Simulation summary

Formula	Space group	Case	Theory	Remark	Result
tetragonal Si3 W5	I4/mcm	-	r2SCAN	not checked against measurements	dimensionless electron–phonon coupling λ_el-ph 0.603; λ_tr (∥ a) 0.577; transport EPC constant λ_tr (c axis) 0.611; logarithmic mean phonon energy, ω_log 16.6 meV
bare GaAs(001)-β2(2×4)	-	reaction GaCl3(g) → GaCl2* + Cl* (dissociative adsorption) at the two atoms of one dimer (bare As and bare As), one of the top dimers, in-plane cell area 2.55 nm²	RPBE//r2SCAN+rVV10	r2SCAN+rVV10 missed its lab check on barriers	forward reaction barrier from the adsorbed state 2.04 eV; energy of the transition state above the separated reactants 1.36 eV; backward reaction barrier 1.12 eV
CH₃(ads) on W(110)	-	1.14 nm² of surface per periodic cell	optB88-vdW//rev-vdW-DF2	at best metastable in rev-vdW-DF2; a forced packing, past saturation	average adsorption energy per adsorbate at a coverage of 14.1 nm⁻² (negative if bound) -1.19 eV
gaseous CoCl(OH)⁺	-	quintet, cation of: chloro(hydroxo)cobalt	ωB97X-D3(BJ)	-	net atomic charge of cobalt in the Hirshfeld scheme 0.88 e; net atomic charge of chlorine in the Hirshfeld scheme 0.05 e; Hirshfeld charge on the OH ligand 0.07 e; Hirshfeld spin on Co 3.04; Hirshfeld spin on Cl 0.41; Hirshfeld spin population of the OH ligand 0.55
amorphous Si₃N₄ with 4.3 NH₂ and 4.3 NH per 100 Å² of surface	-	reaction [C6H5S]* + Ru(tmm)(CO)3 → [C6H5S]Ru(tmm)(CO)2* + CO (Ru(tmm)(CO)3 = tricarbonyl(trimethylenemethane)ruthenium) at a full inhibitor layer of benzenethiol (bound by PhSH + NH2* → C6H5S* + NH3; 3.4 per nm²), A = 1.16 nm², P = 10 Pa	transition-state theory on rev-vdW-DF2//r2SCAN+rVV10	not checked against measurements; a higher saddle may lie on the way; an unconfirmed saddle; its edge-sharing tetrahedra may be unusually reactive; one patch of a glass that a learned potential made; the slab has a lower form; with estimated vibrations	log k (base 10, k in s⁻¹) for the surface reaction from the adsorbed state at 250 °C -17.0
cubic Rh	Fm3̄m	isolated [110] wire in vacuum, 0.81 nm in diameter,, periodic cell containing 10 atoms	RPBE on rescaled r2SCAN geometries	not checked against measurements	formation energy per atom relative to the parent bulk crystal at 0 K 0.940 eV atom⁻¹; excess energy per unit nominal surface area at 0 K 2.15 J m⁻²
the gas-phase dissociative ionization e⁻ + NbF5 → NbF4 + F⁺ + 2 e⁻	-	-	r2SCAN-D4//ωB97X-D3(BJ)	not checked against measurements	thermodynamic threshold energy at 0 K 23.04 eV
two H sitting in one O vacancy of amorphous In-Ga-Zn oxide having In:Ga:Zn = 1:4:1	-	site mean	HSE06	a learned potential made the glass; not checked against measurements	easiest single-hop barrier for hydrogen migration among the metal cations, charge state 0 0.91 eV; lowest single-hop energy barrier to rearrangement of two cation-bound H into one cation-bound H and an OH group at net charge 0 1.11 eV; lowest activation energy E_a for forming H₂ from two metal–hydrogen bonds in one step (charge 0) 1.46 eV
hydroxylated (1̄11) face of monoclinic-phase HfO₂ with singly coordinated OH at 2.3 nm⁻², bridging OH at 2.3 nm⁻² and molecular H₂O at 2.3 nm⁻²	-	band of the torsion of OH2 bonded to Hf (3 modes per cell), cell covering 1.3 square nanometres	PBEsol	not checked against measurements; rough, from few k-points	infrared band strength per cell, summed over the two in-plane axes 150 km/mol
the gas-phase dissociation GeFI3⁻ → GeFI2⁻ + I	-	-	ωB97M-V//ωB97X-D3(BJ)	not checked against measurements	D(0 K) 1.02 eV
bare CoSi₂(111) slab whose topmost trilayer is Si–Co–Si	-	C atom (bonded to 3 H and C; C-C 1.52 Å) of intact adsorbed acetylacetone (enol), adsorbed at a surface density of 0.91 × 10¹⁴ per cm²	RPBE ΔSCF on r2SCAN+rVV10 geometries	its lab check passed, but had no case like this	C 1s XPS peak position on a Fermi-referenced binding-energy scale calibrated with one measured line 284.31 eV
180° DW on (101̄0) in wurtzite-type GaN	-	IDB* zigzag inversion domain boundary, +3% biaxial strain perpendicular to the c axis	r2SCAN+rVV10	-	mean bond length d_av of Ga away from the domain wall 1.974 angstrom; average gallium bond length at the domain wall 1.971 angstrom; ⟨d(Ga)⟩, saddle point of wall motion 1.987 angstrom
MeOH adsorbed on α-cristobalite SiO2(101) with 4.9 single silanols per nm²	-	molecular adsorption, coverage 0.61 nm⁻²	RPA@PBEsol//r2SCAN+rVV10	the same calculation in CCSD(T)-corrected RPA+rSE missed its lab check	energy of adsorption, negative when adsorption is favorable -0.70 eV
cubic C1 Ta1	Fm3̄m	F bound to the Ta vacancy, F adjacent to 5 Ta and 7 C, with off-site displacement of host C	PBEsol on rescaled r2SCAN geometries	not checked against measurements	ZPE-uncorrected E_bind(F_i–vacancy) with attraction taken as positive 3.52 eV; trapping energy of interstitial fluorine at the vacancy (positive if trapping is favourable, including r2SCAN zero-point energy) 3.53 eV
cubic Ni1 Si2	Fm3̄m	suspended (111)-oriented film, 4.04 nm in thickness,, 39 atomic layers, Si termination top and bottom, bulk-truncated d_12(Si–Ni) = 0.78 Å	PBEsol on rescaled r2SCAN geometries	this method missed its lab check on elements' work functions	WF 4.58 eV
aqueous conversion of [Sn(CH3N5)(OH)(H2O)2]⁺ (distorted seesaw, singlet, ligand bound by 1 ring N, protonated at ring N) to [Sn(CH2N5)(H2O)4]⁺ (square pyramidal, singlet, ligand bound by 1 ring N)	-	balanced by liquid water; ligand, in any protonation state: 5-aminotetrazolate	LC-ωPBE-D3(BJ)/SMD//B3LYP-D4 with no outer waters	not checked against measurements	change in standard Gibbs free energy at 25 °C 43.4 kJ mol⁻¹
hydrogen interstitial (H_i) in amorphous Ga-Zn oxide with Ga:Zn = 1:1	-	sample #8, 162 atoms	HSE06 + transition-state theory with r2SCAN prefactors	a learned potential made the glass; the activation energy is too high, to judge by measurements	base-10 logarithm of the defect diffusivity in cm²/s at 100 °C, Fermi energy at the conduction band edge, with trapping at charge -1 -16.1; base-10 logarithm of the defect diffusivity in cm²/s at 200 °C, Fermi energy at the conduction band edge, with trapping at charge -1 -13.0; base-10 logarithm of the defect diffusivity in cm²/s at 300 °C, Fermi energy at the conduction band edge, with trapping at charge -1 -11.0; base-10 logarithm of the defect diffusivity in cm²/s at 400 °C, Fermi energy at the conduction band edge, with trapping at charge -1 -9.7
wurtzite GaN with La on 33.3% of the cation sites	-	(0001) film at +3% biaxial strain, one quasi-random Ga32La16N48 cell, single domain	r2SCAN+rVV10	-	clamped-ion piezoelectric constant e33 -0.86 C/m2; ionic contribution to the piezoelectric coefficient e33 2.04 C/m2; clamped-ion elastic modulus C33 296 GPa
rutile SnO₂	-	oxygen vacancies, neutral defects at 1e20 cm⁻³	PBEsol (partly with r2SCAN force constants) + T-matrix and Boltzmann transport	the same calculation in r2SCAN missed its lab check; a lower structure may have been missed; this charge state may not be the stable one	mean phonon-defect scattering rate τ⁻¹ at a frequency of 1.5 THz 54 ns⁻¹; mean phonon-defect scattering rate τ⁻¹ at a frequency of 2 THz 200 ns⁻¹; mean phonon-defect scattering rate τ⁻¹ at a frequency of 3 THz 72 ns⁻¹; mean phonon-defect scattering rate τ⁻¹ at a frequency of 4 THz 61 ns⁻¹; mean phonon-defect scattering rate τ⁻¹ at a frequency of 6 THz 66 ns⁻¹; mean phonon-defect scattering rate τ⁻¹ at a frequency of 8 THz 69 ns⁻¹
orthorhombic Tl5 Y3	Cmcm	geometry optimized at the r²SCAN level, axis convention b < a < c	r2SCAN	-	ρ₀λ product along a (constant mean free path approximation) 22.6 ×10⁻¹⁶ Ω m²; resistivity–mean free path product for transport along b, constant-λ approximation 25.0 ×10⁻¹⁶ Ω m²; (ρ₀λ)_c, constant mean free path 23.0 ×10⁻¹⁶ Ω m²; product of bulk resistivity and electron mean free path ρ_0λ (constant λ, conductivity averaged over directions) 23.5 ×10⁻¹⁶ Ω m²
θ-CuAl₂	-	Pt_{Cu} center	PBEsol	not checked against measurements	hydrostatic strain-induced shift in formation energy at ΔV/V = -1.5% 57 meV; hydrostatic strain-induced shift in formation energy at ΔV/V = +1.5% -52 meV; E_f(ε) − E_f(0) for biaxial strain ε = -2% in the (001) plane 76 meV; E_f(ε) − E_f(0) for biaxial strain ε = +2% in the (001) plane -54 meV; change in defect formation energy at -1% strain under uniaxial stress along [100] 11 meV; change in defect formation energy at +1% strain under uniaxial stress along [100] -10 meV
gaseous MoF4⁺	-	doublet, cation of: molybdenum tetrafluoride	ωB97X-D3(BJ)	-	net atomic charge of molybdenum in the Hirshfeld scheme 1.36 e; partial charge per F atom (Hirshfeld) -0.09 e; Hirshfeld spin on Mo 0.78; integrated spin density on each F atom (Hirshfeld partitioning) 0.05
isolated system of one neutral manganese atom and one neutral cadmium atom	-	lowest electronic state found, relative to the separated-atom limit	scalar-relativistic PBE0	not checked against measurements	energy relative to the separated atoms at R = 2.2 Å 1.713 eV; energy relative to the separated atoms at R = 2.4 Å 0.798 eV; energy relative to the separated atoms at R = 2.6 Å 0.320 eV; energy relative to the separated atoms at R = 2.8 Å 0.078 eV; energy relative to the separated atoms at R = 3 Å -0.037 eV
the gas-phase reaction SiCl3(CH2CH2CH3) + SiF(OSiH3)3 → SiFCl2(CH2CH2CH3) + SiCl(OSiH3)3	-	second reactant: a molecular model of a fluoride; surface modeled: silica	PBE0-D3(BJ)//ωB97X-D3(BJ)	not checked against measurements	enthalpy change from reactants to products at 298 K 4.5 kJ mol⁻¹
the gas-phase dissociative ionization e⁻ + IrCl3Br → IrCl3⁺ + Br + 2 e⁻	-	-	ωB97M-V//ωB97X-D3(BJ)	not checked against measurements; includes a large, rough spin-orbit shift; a ground state's spin is unsure	thermodynamic threshold energy at 0 K 11.11 eV
InGaZnO₄ in a low-density amorphous state at 5.24 g/cm³	-	O atom (bonded to 2 In and 2 Zn at 1.97 to 2.26 Å), quenched, defect-free, sample ID 7	r2SCAN with semicore states	such values missed their lab check; a learned potential made the glass	¹⁷O NMR quadrupolar coupling parameter C_Q -1.77 MHz
CH₃ on 2×1-reconstructed Si₀.₅Ge₀.₅(100) with both atoms of each dimer capped by one H	-	molecular adsorption, coverage 0.82 nm⁻²	RPBE-D3//r2SCAN+rVV10	not checked against measurements; one random arrangement of the alloy; at best metastable, as a reacted form is lower in r2SCAN+rVV10; a bond of the surface opens	energy of adsorption, negative when adsorption is favorable -1.30 eV
TaN(001)/amorphous HfO₂/TaN(001) with an excess of 4.8 O atoms nm⁻²	-	N atom (bonded to 5 Ta at 2.15 to 2.36 Å; in the electrode's outer plane) in a stack	LAK ΔSCF on r2SCAN geometries	atoms' shifts narrowly missed their lab check; one small model of the interface; the stack has a lower, rebuilt form	Fermi-level-referenced N 1s binding energy (calibrated with one measured line) 397.24 eV; shift in N 1s binding energy from its average over the electrode's interior nitrogen atoms -0.73 eV
gas-phase dissociative electron attachment e⁻ + ZnMe(NiPr2) → ZnMe⁻ + NiPr2	-	-	B2GP-PLYP-D3(BJ)//ωB97X-D3(BJ)	not checked against measurements	thermodynamic threshold energy at 0 K 2.38 eV
near-interfacial V_O defect with one H atom added, a-Al₂O₃ on a-InGa₃Zn₂O₈	-	depth in a-InGa₃Zn₂O₈ = 2.6 Å, relative to interface 1	r2SCAN	one site in one model; shallow levels aren't counted; the passivant doesn't stay bonded at the defect; includes a wider rearrangement of the stack	q for E_VBM ≤ E_F ≤ E_CBM in a-InGa₃Zn₂O₈ 3 e
porous organosilicate glass (SiCOH) with two methyl groups to three Si (modelled as Si27C18O45H54)	-	reaction Si-CH3 + HF → Si-F + CH4 of one molecule with one Si-CH3 bond, at the bond with the lowest transition state found	r2SCAN on r2SCAN+rVV10 geometries	barely checked against measurements; the glass is a bond-switching model; probably about 0.2 eV too low, to judge by coupled cluster on molecules	transition-state energy above the molecule's lowest state beside the bond 1.76 eV
isolated system of one neutral silver atom and one neutral tungsten atom	-	lowest-energy state found, classical scattering from the repulsive branch, as a function of c.m. collision energy	scalar-relativistic LDA	not checked against measurements	momentum-transfer cross section at 100 eV 5.07 Å²; momentum-transfer cross section at 300 eV 3.36 Å²; momentum-transfer cross section at 1000 eV 1.99 Å²; momentum-transfer cross section at 3000 eV 1.13 Å²